Q: What does MACE-MPA-0 (machine-learned potential) give for SrCr$_{2}$C$_{2}$ in I4/mmm?
A: The minimum optical phonon frequency ω$_{min}$ at the Γ point (imaginary modes negative) is 47.09 cm⁻¹.

Task: estimate the PET-OMAD-S (machine-learned potential) result for Mg$_{2}$ScSn in P4/mmm (at 2 GPa).
Answer: minimum optical phonon frequency ω$_{min}$ at the Γ point (imaginary modes negative) 151.6 cm⁻¹

Q: What does r2SCAN give for GdCuMnGe$_{2}$ in I-4m2?
A: The minimum optical phonon frequency ω$_{min}$ at the Γ point (imaginary modes negative) is 91.34 cm⁻¹.

Task: estimate the PBEsol result for CsK2Cl3 in P-3m1.
Answer: minimum optical phonon frequency ω$_{min}$ at the Γ point (imaginary modes negative) 53.83 cm⁻¹, mean clamped-ion dielectric constant 2.450, zero-frequency electronic refractive index (directional average) 1.565 and birefringence (n$_{e}$ − n$_{o}$) 0.005